weberite-type Ag2NiCrF7 in Imma by r2SCAN+U (remark: the magnetic order is undecided) => magnetic moment 0.00 μ_B/atom
In3TeS3 in I-43m, (100) surface by DFT (r2SCAN) => H₂O adsorption energy ΔE_ads in the molecular state from r2SCAN -0.49 eV
Ca6Sn2NF in Fm-3m by hybrid DFT (HSE06) => calculated VBM–CBM gap 0.61 eV
MnLi₂Br₆ in R3̄, (0001)-oriented surface by r2SCAN+rVV10 => VBM depth below vacuum 7.34 eV
Mo2N in I41/amd by DFT (r2SCAN) => shear modulus μ 92 GPa, Young's modulus (Y) 252 GPa; vs lab value: Mo2N (fcc, Fm-3m): Young's modulus 401 GPa (film, nanoindentation)
Ga₁₂CoY₄ in Im3̄m by DFT (r2SCAN) => shear modulus μ 60 GPa, Young's modulus (Y) 146 GPa
WSn₇O₁₆ in C2 by r2SCANh (remark: the magnetic order is undecided) => largest local moment 0.83 μ_B, μ_0M_s 0.00 T
Ca2PI in R-3m by a search for surface states (r2SCAN) => calculated energy depth to which empty surface states extend into the bandgap 0.00 eV, calculated band gap narrowing due to occupied surface states 0.02 eV, calculated energy range of the band gap covered by surface states 0.02 eV
HfY₄N₅ in I4/m by DFT (r2SCAN) => mean atomic volume 13.9 Å3/atom
Hf₅MgN₆ in C2/m by DFT (r2SCAN) => shear modulus μ 180 GPa, Young's modulus (Y) 440 GPa
Ni5IrIn3PbSn2 in Pmm2 by DFT (r2SCAN) => E_f -0.15 eV per atom
Ti₃N in R3̄c by DFT (LDA) => compression modulus 177 GPa
LaAsSe in Pnma by DFT (r2SCAN) => compression modulus 68 GPa
Pt₆TaMg in P4/mmm by DFT (r2SCAN) => compression modulus 238 GPa
Ni₄SrAs₂ in R3̄m by DFT (r2SCAN) => compression modulus 112 GPa
Cu2CdSnS4 in Pmn21 by DFT (r2SCAN) => crystallographic density Dx 4.77 g/cm3, signed distance to the hull of all other phases (positive above) 9 meV atom⁻¹, crystal binding energy relative to isolated atoms 3.50 eV per atom; vs lab value: Cu2CdSnS4 (tetragonal, I-42m): density 4.75 g/cm³ (experimental)
NiZrGe₂ in Pbam, (100)-oriented surface, non-spin-polarized by DFT (r2SCAN) => E_surf 1.38 J m⁻²
Al₂Pd₈Sb in C2/m, (511̄)-oriented surface by the study of adsorption in HSE06+D4 (starting from r2SCAN's structures) => HSE06-D4 Ead of H -0.63 eV, HSE06-D4 Ead of S -1.39 eV, difference in adsorption energies ΔE_ads(H) − ΔE_ads(S) from D4-corrected HSE06 0.76 eV
Nb3Ir in Pm-3n by DFT (r2SCAN) => E_f -0.49 eV per atom
Zn₁₆O₁₅S in Cm by B3LYP => mean atomic volume 12.7 Å3/atom
Sr4LaO(BO3)3 in Cm by hybrid DFT (HSE06) => calculated VBM–CBM gap 5.72 eV
MgZn₂As₂O₈ in P2₁/c by hybrid DFT (HSE06) => mean atomic volume 13.4 Å3/atom
zircon-type ZrSiO₄ by DFT (r2SCAN) => ε∞ (r2SCAN) 3.87; vs lab value: electronic permittivity 3.84 (zircon, at optical frequencies, approximate)
AlNiY₂Ge₅ in Amm2, (001)-oriented surface, non-spin-polarized by DFT (r2SCAN) => E_surf 1.12 J m⁻²